crystal & space group & case & theory & result \\
\hline
zincblende InP & - & Oᵢ center, net charge 0 e & r²SCAN & q_Bader(P) for one atom 4.3 Å from the defect center -0.82 e; q_Bader(In) for one atom 4.4 Å from the defect center 0.83 e; q_Bader(P) for one atom 4.4 Å from the defect center -0.82 e; q_Bader(P) for one atom 5.1 Å from the defect center -0.82 e; q_Bader(In) for one atom 5.4 Å from the defect center 0.82 e \\
β-Si3N4 & P63/m & O on N's site next to P on Si's site, charge -2, on the N site with 3 Si at 1.73 Å, atom: P with 2 N at 1.79 to 1.80 Å and 1 Si at 2.22 Å, part of the defect & r²SCAN & QTAIM atomic charge of P in the ground state 0.62 e \\
α-quartz SiO₂ & - & Ga_Si–P_Si center, charge 0, atom: P with 4 O at 1.49 to 1.55 Å, part of the defect & r²SCAN & QTAIM atomic charge of P in the ground state 3.84 e \\
4H-SiC & - & B_C–P_Si center, 4H polytype, charge 0, on the C site with 4 Si at 1.89 Å and the Si site with 4 C at 1.88 to 1.89 Å, atom: P with 3 C at 1.84 Å and 1 B at 1.85 Å, part of the defect & r²SCAN & QTAIM atomic charge of P in the ground state 1.37 e \\